First-principles data

Compound & Symmetry & Theory & Bare Drude plasma energy [eV] & Minimum Drude plasma frequency over polarization directions [eV] & Energy of the lowest plasmon mode [eV] & α$_{s}$ (opaque sample) [%] & Fraction of daylight transmitted by a 10-nm-thick film [%] & Width of the hyperbolic frequency range [eV] \\
\hline
hexagonal Mg$_{3}$CoAl$_{3}$Ge$_{2}$ & P$\bar{6}$2m & r2SCAN & 4.75 & 2.86 & 16.05 & 41 & 12 & 0.34 \\